compound & symmetry & functional & result \\
\hline
Sr$_3$LaFe$_2$Ta$_2$O$_{12}$ & P1 & r²SCAN+U & principal EFG component V$_{zz}$ at the La site -10.3 ×10²¹ V/m²; η$_Q$(La) 0.73; magnitude of the La quadrupole coupling constant 51.4 MHz; highest-frequency La NQR line 10.4 MHz \\
intermetallic Zr$_2$PtIn & P4/mmm & r²SCAN & principal EFG component V$_{zz}$ at the Zr site 1.23 ×10²¹ V/m²; η$_Q$(Zr) 0.00; magnitude of the Zr quadrupole coupling constant 5.22 MHz; highest-frequency Zr NQR line 1.57 MHz; principal EFG component V$_{zz}$ at the In site -14.2 ×10²¹ V/m²; η$_Q$(In) 0.00 \\
YTh$_2$B$_6$C$_3$ & P6/mmm & r²SCAN & principal EFG component V$_{zz}$ at the B site 1.07 ×10²¹ V/m²; η$_Q$(B) 0.91; magnitude of the B quadrupole coupling constant 1.05 MHz; highest-frequency B NQR line 0.593 MHz; principal EFG component V$_{zz}$ at the C site 2.74 ×10²¹ V/m²; η$_Q$(C) 0.68 \\
Co$_2$FeGe (cobalt iron germanide) & P4/mmm & r²SCAN & principal EFG component V$_{zz}$ at the Ge site -5.20 ×10²¹ V/m²; η$_Q$(Ge) 0.00; magnitude of the Ge quadrupole coupling constant 24.6 MHz; highest-frequency Ge NQR line 4.10 MHz \\